Simulation summary

La4CdNiO4 (space group #65) by HSE06 (remark: doubtful: the cell and its end members may not have kept one structure) → E_mix (ref. La2CdO2 and La2NiO2, both I4/mmm) 20.06 meV per atom